First-principles data

crystal; method; d_TS(C-H), breaking bond [angstrom]; length of the forming H-O bond in the transition state [angstrom]; imaginary frequency of the transition state (magnitude, rigid slab) [1/cm]; q_Bader(ads) at the TS [e]; ZPE correction to E_a,fwd [eV]
c-[C(CHCH)CCHCHCHCH]* + O* → c-[C(CCH)CCHCHCHCH]* + OH* on Ru(10-15); rev-vdW-DF2; 1.49; 1.29; 1700; -1.81; -0.13